{"formula": "α-phase In₂Se₃ monolayer", "case": "at +2% biaxial strain, in a form with sixfold metals and the middle anion moved along a lattice vector, on the polar form's lattice", "xc": "r2SCAN+rVV10", "remark": "not checked against measurements", "energy relative to the polar form [meV per 5-atom cell]": 60.64}